HSE06 (relaxed in HSE06) + transition-state theory with r²SCAN prefactors run on H_i in amorphous InGaZnO4 generated with a cooling rate of 3 K/ps, sample-averaged (remark: a learned potential made the glass; the activation energy is too high, to judge by measurements) finished: lg(D / cm² s⁻¹) at 100 °C, Fermi level at EC, with trapping at charge -1 = -17.9, lg(D / cm² s⁻¹) at 200 °C, Fermi level at EC, with trapping at charge -1 = -14.4, lg(D / cm² s⁻¹) at 300 °C, Fermi level at EC, with trapping at charge -1 = -12.1, lg(D / cm² s⁻¹) at 400 °C, Fermi level at EC, with trapping at charge -1 = -10.5